TaRh in Pnma by r²SCAN -> density of states within about 0.2 eV of the Fermi energy 0.449 states/eV per atom
BaRhGeSi2 in I4mm by AM05 -> heat of formation -0.6 eV atom⁻¹
HgZn4SeTe4 in R3m by GGA-PBEsol -> calculated VBM–CBM gap 0.0 eV
CdHgZn3S3Te2 in Cm by HSE -> calculated VBM–CBM gap 1.2 eV